Calculated properties

tetragonal La$_{2}$MnIr$_{3}$Si$_{4}$ [#115], neutral silicon monovacancy (V$_\text{Si}$) (site 2 of 3), cell size N$_{atoms}$ = 30 / HSE06 / density of states within about 0.4 eV of the Fermi level 0.468 states/eV per atom / spin polarisation near the Fermi level 8.11 % / net spin moment of the cell 11.71 μB / largest spin moment on one atom 4.064 μB
CdHg3ZnTe5 [Imm2], (100) surface, 4.5 Å film / PBEsol / computed smallest direct gap 1.409 eV
rhombohedral potassium hexachlorocadmate [#167] / DSH / computed widest gap near the Fermi level 7.625 eV / computed gap between filled and empty levels 7.625 eV
tetragonal SnAg2BeTe4 (100) surface [I-42m, tetragonal], 12.1 Å slab / PBEsol / electron affinity 4.40 eV
HfZrTi$_{2}$Se$_{8}$, nanosheet / mTASK / electron affinity 4.98 eV
tetragonal HfIn$_{2}$ [#123], substitutional mercury impurity at the indium site (Hg$_\text{In}$), 1 out of 16 / PBEsol / density of states within about 0.4 eV of the Fermi level 0.688 states/eV per atom
rhombohedral Sc$_{6}$AlN$_{7}$ [#166] / HSE06 / computed widest gap near the Fermi level 1.054 eV / computed gap between filled and empty levels 1.054 eV
trigonal HfTa$_{5}$N$_{6}$ [#164], substitutional boron impurity at the nitrogen site (B$_\text{N}$) (site 3 of 3), 1 out of 24 / HISS / density of states within about 0.4 eV of the Fermi level 0.225 states/eV per atom
orthorhombic Ta$_{2}$VRu$_{5}$ [#55] / PBEsol / formation energy -0.31 eV per atom
tetragonal Cu$_{2}$MnSiSe$_{4}$ [#121], substitutional boron impurity at the silicon site (B$_\text{Si}$), 1 out of 4 / vdW-DF-cx / net spin moment of the cell 19 μB / largest spin moment on one atom 4.496 μB
CaRuSn, (100)-oriented film, thickness ≈ 9 Å, indices referred to the ordered cell, Sr substituted for the outermost Ca / HSE06 / density of states within about 0.2 eV of the Fermi level 0.339 states/eV per atom
monoclinic MgCu$_{5}$ [#12], (1 0 0) surface plane, 11.6 Å slab / r2SCAN+rVV10 / density of states within about 0.2 eV of the Fermi level 0.343 states/eV per atom
orthorhombic Pt$_{5}$AuZn$_{2}$ [#55], neutral gold monovacancy (V$_\text{Au}$), pure-element reservoirs, 32-atom supercell / PBEsol / formation energy 1.35 eV
hexagonal V$_{4}$GeSiN$_{2}$ [#187] / HSE06 / density of states within about 0.4 eV of the Fermi level 0.568 states/eV per atom
C14 Be$_{2}$W, neutral tungsten monovacancy (V$_\text{W}$), supercell size: 36 atoms, chemical potential limit: Be-rich / HSE06 (remark: doubtful: it includes the strain energy of another functional's geometry) / formation energy 3.70 eV
monoclinic SrMg$_{4}$In$_{8}$ [#12], neutral magnesium self-interstitial (Mg$_\text{i}$), cell size N$_{atoms}$ = 26 / HSE06 / density of states within about 0.4 eV of the Fermi level 0.383 states/eV per atom